Simulation summary

Task: estimate the r2SCAN on r2SCAN+rVV10 geometries result for a surface W atom (bonded to 10 W, and to S of the adsorbate; level with the adsorbate-free surface's top heavy atom; one of 2 alike) beside intact adsorbed BuSH on clean W(110) (coverage 0.88 per nm²) (remark: at best metastable, as a reacted form is lower).
Answer: ground-state q_Bader(W) 0.14 e, q_Bader(W) with the core hole (hole charge included) -0.45 e and max–min spread in initial-state W 4f7/2 chemical shifts among like atoms 0.06 eV